Al-doped Mo(110)/bilayer graphene coincidence interface, one solute atom per 1.12 nm², matched at 16:22 surface cells, rotated by 6.2°, graphene strained by -0.1% and -2.6% | rev-vdW-DF2 (remark: the same calculation in r2SCAN missed its lab check; an idealized interface, with no sites tried inside the graphene) | Rice-Wang strengthening energy per solute atom (negative if embrittling) with the solute on the graphene fracture surface 3.53 eV